r²SCAN+D3(BJ) run on Mg2Hf2AsP3 in Pm, at 1.5 GPa finished: density of states within about 0.2 eV of the Fermi level = 0.137 states/eV per atom
r²SCAN+rVV10 run on D022 TaPt3 finished: density of states within about 0.2 eV of the Fermi level = 0.356 states/eV per atom, mean Fermi velocity = 5.676 10⁵ m/s
r²SCAN+rVV10 run on tetragonal Ge2SSe in I-42d, tetragonal finished: density of states within about 0.2 eV of the Fermi level = 0.350 states/eV per atom
LDA+SOC run on TaNbW2C2 in P3m1 finished: density of states within about 0.2 eV of the Fermi level = 0.351 states/eV per atom
MS-PBEl run on monoclinic TiPt2Ge3 in Pm, monoclinic finished: density of states within about 0.2 eV of the Fermi level = 0.506 states/eV per atom
r²SCAN+D3(BJ)-ATM run on orthorhombic Ca2SiAl in Cmcm, orthorhombic finished: density of states within about 0.2 eV of the Fermi level = 0.480 states/eV per atom
LDA (VWN) run on cubic HfAuLi2 in F-43m, cubic, in the HfAuZn2 lattice finished: density of states within about 0.2 eV of the Fermi level = 1.214 states/eV per atom, mean Fermi velocity = 1.429 10⁵ m/s
DFT-PBEsol run on orthorhombic TaCu in Pnma, orthorhombic, in the TaIr lattice finished: density of states within about 0.2 eV of the Fermi level = 0.952 states/eV per atom
DFT (r2SCAN) run on cubic TiNbMn4 in F-43m, cubic (remark: doubtful) finished: density of states within about 0.2 eV of the Fermi level = 0.521 states/eV per atom, spin polarisation near the Fermi level = 45.21 %, largest spin moment on one atom = 1.949 μB
DFT (r2SCAN) run on rhombohedral TiV2TaC4 in R3m, rhombohedral finished: density of states within about 0.2 eV of the Fermi level = 0.420 states/eV per atom
OFR2 run on Mn2OsSi in F-43m (remark: not the ground state) finished: density of states within about 0.2 eV of the Fermi level = 0.310 states/eV per atom, mean Fermi velocity = 2.449 10⁵ m/s, spin polarisation near the Fermi level = 84.07 %, largest spin moment on one atom = 2.466 μB
PBEsol+SOC run on tetragonal MnFe2ZnN in P4/mmm, tetragonal, +2% biaxial strain parallel to (110) finished: density of states within about 0.2 eV of the Fermi level = 1.018 states/eV per atom, largest spin moment on one atom = 3.005 μB, largest orbital moment on one atom, in size = 0.068 μB